{"formula": "gaseous TiF3(OH)", "case": "name: trifluoro(hydroxo)titanium", "xc": "binary-encounter-Bethe (BEB) theory on G0W0 levels//ωB97X-D3(BJ)", "remark": "not checked against measurements", "total electron-impact ionization cross section at 200 eV [Å²]": 7.87, "total electron-impact ionization cross section at 500 eV [Å²]": 5.19, "total electron-impact ionization cross section at 1000 eV [Å²]": 3.30}
{"formula": "gaseous [LiF]2", "case": "name: lithium fluoride dimer", "xc": "binary-encounter-Bethe (BEB) theory on G0W0 levels//ωB97X-D3(BJ)", "remark": "not checked against measurements", "total electron-impact ionization cross section at 200 eV [Å²]": 4.83, "total electron-impact ionization cross section at 500 eV [Å²]": 3.12, "total electron-impact ionization cross section at 1000 eV [Å²]": 1.97}
{"formula": "gaseous TaF4(NCO)", "case": "name: tetrafluoro(isocyanato)tantalum", "xc": "binary-encounter-Bethe (BEB) theory on G0W0 levels//ωB97X-D3(BJ)", "remark": "not checked against measurements", "total electron-impact ionization cross section at 200 eV [Å²]": 11.4, "total electron-impact ionization cross section at 500 eV [Å²]": 7.45, "total electron-impact ionization cross section at 1000 eV [Å²]": 4.72}
{"formula": "gaseous ZrF4(OH2)", "case": "name: aquatetrafluorozirconium", "xc": "binary-encounter-Bethe (BEB) theory on G0W0 levels//ωB97X-D3(BJ)", "remark": "not checked against measurements", "total electron-impact ionization cross section at 200 eV [Å²]": 9.95, "total electron-impact ionization cross section at 500 eV [Å²]": 6.53, "total electron-impact ionization cross section at 1000 eV [Å²]": 4.14}
{"formula": "gaseous CH2FCHF2", "case": "name: 1,1,2-trifluoroethane", "xc": "binary-encounter-Bethe (BEB) theory on G0W0 levels//ωB97X-D3(BJ)", "remark": "not checked against measurements", "total electron-impact ionization cross section at 200 eV [Å²]": 7.06, "total electron-impact ionization cross section at 500 eV [Å²]": 4.59, "total electron-impact ionization cross section at 1000 eV [Å²]": 2.90}
{"formula": "gaseous CF3NF2", "case": "name: pentafluoromethylamine", "xc": "binary-encounter-Bethe (BEB) theory on G0W0 levels//ωB97X-D3(BJ)", "remark": "not checked against measurements", "total electron-impact ionization cross section at 200 eV [Å²]": 8.11, "total electron-impact ionization cross section at 500 eV [Å²]": 5.47, "total electron-impact ionization cross section at 1000 eV [Å²]": 3.51}